{"formula": "monoclinic Ga2Al4As3Sb3", "sg": "Pm, no. 6", "case": "V_As^{0} center (site 2 of 3), calculated in a cell of 24 atoms", "xc": "TASK", "remark": "doubtful", "net spin moment of the cell [μB]": 0.333, "largest spin moment on one atom [μB]": 0.041}
{"formula": "tetragonal Cd4MnS5", "sg": "I-4, no. 82", "case": "I_S center (next to 3 Cd and 1 Mn), 1 out of 15", "xc": "DFT (LDA)", "remark": "doubtful: the moment doesn't fit the electron count, so bands are partly filled on this k-mesh", "net spin moment of the cell [μB]": 14.81, "largest spin moment on one atom [μB]": 4.601}
{"formula": "rhombohedral CuAlF6", "sg": "R-3, no. 148", "case": "H_i^{0} center, calculated in a cell of 32 atoms", "xc": "DFT-r2SCAN", "net spin moment of the cell [μB]": 7, "largest spin moment on one atom [μB]": 1.198}
{"formula": "Rb2AgCuBr4Cl2", "sg": "I4/mmm", "case": "S substituting for Cl, 1 in 8", "xc": "DFT-r2SCAN", "remark": "doubtful: the moment doesn't fit the electron count, so bands are partly filled on this k-mesh", "net spin moment of the cell [μB]": 1.594, "largest spin moment on one atom [μB]": 0.619}